Simulation summary

H-capped 4H-SiC(112̄0), reaction SiH4(g) + H* → SiH3* + H2(g) (exchange with a surface group; the molecule's Si atom gives one of its own H atoms to the leaving group, and takes the surface's) at a surface Si atom, 1.07 nm² cell | r2SCAN+rVV10 | length of the new Si-Si bond in the product: 2.36 Å | newly formed Si–H bond distance in the final state: 1.49 angstrom